First-principles data

HfZrTiN3 (space group Imm2), +1.5% biaxial strain in the (001) plane | PET-MAD-S 1.6 (machine-learned potential) | atomic volume 11.4 Å3/atom